Simulation summary

formula	space group	system	theory	result
gallium mononitride	-	Mn dopant on a Ga site next to a Ca dopant on a Ga site (MnGa–CaGa), charge 0, spin 3/2, about Cs symmetry, nucleus: Ga with 4 N at 1.94 to 1.97 Å, 3.14 Å from the atom with the most spin, mean of 2 alike	HSE06	e²qQ/h for ⁶⁹Ga 7.52 MHz; EFG asymmetry (Vxx − Vyy)/Vzz 0.62; Voronoi atomic spin population ρ 0.006 electrons; local s-channel spin population (PAW-sphere projection) 0.002 electrons; net p-electron spin within the atom's projector augmented-wave sphere 0.003 electrons; atomic d spin population ρd (PAW sphere) 0.001 electrons
beta-gallia	No. 12	Li dopant on a Ga site next to a Hf dopant on a Ga site (LiGa–HfGa), charge 0, spin 1/2, on the Ga site with 6 O at a mean 2.00 Å and the Ga site with 6 O at a mean 2.00 Å, about C1 symmetry, nucleus: Ga with 4 O at 1.80 to 1.88 Å, 3.3 Å from the atom with the most spin	PBEsol on HSE06 geometries	e²qQ/h for ⁶⁹Ga 19.1 MHz; Voronoi atomic spin population ρ -0.002 electrons